Calculated properties

magnesium mercury sulfide (MgHg2S3) (Imm2, orthorhombic) by HSE06 → calculated energy band gap 1.5 eV
strontium yttrium platinum oxide (Sr2YPtO6) (P2_1/c, monoclinic) by r2SCAN → bulk modulus K 149 GPa
Co-Ni-Pt compound CoNiPt2 (P4/mmm, tetragonal) by r2SCAN → R(450 nm) 63 %, R(550 nm) 65 %, R(633 nm) 63 %, R(650 nm) 63 %
Ga-Al-Sn compound GaAlSn (P2_1/m, monoclinic) by r2SCAN → nearest-neighbour bond length d(Ga–Al) 2.74 angstrom, nearest-neighbour bond length d(Al–Sn) 2.94 angstrom